Formula	Space group	Case	Theory	Result
Na-Cd compound Na3Cd5	I-4m2, #119	(001) face	r²SCAN+rVV10	specific surface energy 0.55 J m-2
FeB-type YPt	-	-	r²SCAN+rVV10	shear modulus 37 GPa; E 101 GPa
Sc6Ni2N	P21/c	-	anisotropic Eliashberg theory in r²SCAN	anisotropic Eliashberg T_c (r2SCAN) 8.1 K
yttrium aluminum telluride Y2AlTe	Cmcm, #63	(010) face	r2SCAN	electron work function 3.57 eV